Calculated properties

formula; space group; method; remark; excess enthalpy over a mechanical mixture of I-42m Zn2GePbAs4 and I-42m Cd2GePbAs4 [meV/atom]
ordered Zn1.5Cd0.5GePbAs4; C2, monoclinic; AM05; doubtful: it includes the strain energy of another functional's geometry; 3.454